Simulation summary

HfSiO<sub>4</sub> (space group I4<sub>1</sub>/amd), lanthanum-hydrogen pair (La<sub>Hf</sub>–H<sub>i</sub>), charge +2, spin 1, about C1 symmetry, nucleus: O with 1 Si at 1.66 Å and 2 Hf at 2.20 to 2.31 Å, 7.76 Å from the atom with the most spin / DD-PBE0 on HSE06 geometries (remark: the defect's images may have set the spin's place) / isotropic ¹⁷O hyperfine coupling a -30.4 MHz / axial ¹⁷O hyperfine coupling b (A∥ = a + 2b) -32.4 MHz / net spin on the atom (in its Voronoi cell) 0.388 electrons
the sublimation Ga3(CH2SiMe3)6(N3)3(s) → Ga3(CH2SiMe3)6(N3)3(g) (CH2SiMe3 has SMILES C[Si](C)(C)[CH2-]), molecular crystal, space group P-1, 2 formula units per primitive cell / rev-vdW-DF2 (remark: this method missed its lab check on differences between like compounds; this functional's sublimation energies depend on the pseudopotentials) / static sublimation energy (no vibrations) 181.6 kJ/mol / sublimation enthalpy at 298 K (estimated as the static energy minus 2RT) 176.7 kJ/mol / energy to separate the crystal into unrelaxed molecules 193.1 kJ/mol / energy change of a free molecule on relaxing from its shape in the crystal -11.5 kJ/mol
amorphous indium gallium zinc oxide with an atomic ratio of In:Ga:Zn = 5:1:6, In atom (with a share of the trapped electrons; neighbours O at 2.12, 2.15, 2.16, 2.22 and 2.52 Å; nearest metal Zn at 2.94 Å; 4.73 Å from the defect) at interstitial H (charge -1; as a hydroxyl; nearest metals In at 2.6 Å, In at 2.6 Å, In at 2.6 Å, Ga at 2.7 Å and Zn at 2.9 Å) / HSE06 ΔSCF on r2SCAN geometries (remark: not checked against measurements; a learned potential made the glass; it may ionize in a larger cell; metals trap two of the electrons, and in HSE06 such forms are almost never as stable as charge +1; includes a lasting rearrangement of the glass; without the cell's charged background, about 0.2 eV higher per unit of positive charge) / core-level In 3d binding-energy shift (relative to its element's mean in the defect-free film) -0.55 eV
Ca and Zr co-doped wurtzite GaN (16.7% and 16.7% of cation sites, respectively), (0001) film, +2% epitaxial strain, one Ga<sub>32</sub>Ca<sub>8</sub>Zr<sub>8</sub>N<sub>48</sub> SQS supercell / DFT (LDA) (remark: not checked against measurements) / lattice constant a 3.392 Å / lattice constant c 5.122 Å
In-Ga-O in the amorphous phase (In:Ga at. ratio 3:1), O atom (bonded to 2 In and 2 Ga; 3.32 Å from the defect) at interstitial H (charge -1; as H on metal; nearest metals In at 1.9 Å, In at 1.9 Å, In at 2.4 Å, In at 3.1 Å and In at 3.2 Å) / LAK on r2SCAN geometries (remark: such values missed their lab check; a learned potential made the glass; usually not the lowest form at this charge) / quadrupole coupling C_Q of ¹⁷O -3.19 MHz
Gd in place of Hf paired with a vacancy of O at the 180° domain wall on (100) in polar orthorhombic (Pca21) Hf0.5Zr0.5O2, with the tetragonal pattern reversed and the polar layers in register, cations ordered in planes that alternate along c, charge +1, defect at (0, 0, 0) and (0.25, -0.25, 0.25) of the non-polar parent's cell, 3-fold O site, one defect per 51 Å² of wall / HSE06 on r2SCAN+rVV10 geometries (remark: not checked against measurements; uncorrected for its images' field, which can attract the wall) / size of its energy difference between the two domains 0.007 eV
Ga-Zn-O in the amorphous phase (Ga:Zn at. ratio 5:1), Ga atom (bonded to 5 O; 3.52 Å from the defect) at an O vacancy with one H 2.9 Å away (charge -1; as H on metal; the missing O was bonded to 3 Ga; the metals nearest to the vacant site are Ga at 1.6 Å, Ga at 1.6 Å, Ga at 2.1 Å, Ga at 3.4 Å and Ga at 3.4 Å) / DFT (r2SCAN) (remark: such values missed their lab check; a learned potential made the glass; metals trap two of the electrons) / quadrupole coupling C_Q of ⁷¹Ga -8.4 MHz / field-gradient asymmetry η 0.78
sulfur substituted on an Mo site at the coincidence interface of tetragonal MoSi<sub>2</sub>(110) with TiN(001), 1.06 nm² of interface per solute atom, surface cell ratio 6:12, relative rotation 1.7°, residual TiN strain 2.7% / -3.8% / DFT (r2SCAN) (remark: not checked against measurements; an idealized interface, with no sites tried inside the TiN) / free-surface segregation energy from a substitutional site in bulk MoSi2 (negative if bound) (solute on the TiN fracture surface) -5.21 eV
HfO2 (space group P42/nmc), Ir on Hf's site / r2SCAN with HSE06 band edges / zero phonon line (electron capture at charge 0) 3.26 eV / relaxation energy (electron capture at charge 0) 0.91 eV / mean phonon energy (electron capture at charge 0) 71 meV / classical barrier to nonradiative capture (electron capture at charge 0) 1.51 eV / emission width at 300 K (electron capture at charge 0) 0.64 eV
orthorhombic antipolar Hf<sub>0.5</sub>Zr<sub>0.5</sub>O<sub>2</sub> (space group No. 61, Pbca) containing strontium on 3.12% of its cation sites and charge-balancing oxygen vacancies on 1.56% of its O sites, +3% biaxial strain relative to the polar phase's (111) plane, lowest-energy orientation for this phase, one Zr<sub>16</sub>Hf<sub>15</sub>SrO<sub>63</sub> SQS cell / DFT (LDA) (remark: not checked against measurements) / energy relative to the polar Pca21 film 0.8 meV per formula unit
α-cristobalite SiO2(101) with 4.9 single silanols per nm², C atom (in C4H12NO3Si; bonded to 3 H and C; C-C 1.52 Å) of the adsorbed product of the step O-SiH2(NEt2)* + O3 → O-SiH2(NEtCHMe-OOOH)* (earlier: SiH2(NEt2)2 binds at O-H and loses NEt2 as HNEt2), coverage 0.61 per nm² / HSE06 ΔSCF on r2SCAN+rVV10 geometries (remark: its lab check passed, but had no case like this; the product may have lower forms) / core-level C 1s binding energy (from the vacuum level of the adsorbate-free surface, calibrated to one measured line) 290.09 eV
AlH(CH<sub>3</sub>)<sub>2</sub>Cl(ads) → Al(CH<sub>3</sub>)<sub>2</sub>Cl(ads) + H(ads) on Al/Cu-terminated θ-CuAl<sub>2</sub>(101) / rev-vdW-DF2 (remark: this method missed its lab check; a bond is so stretched that an adsorbate may be little more than its pieces; no saddle was found on the path) / energy of the proposed path's top above the adsorbed reactant 0.27 eV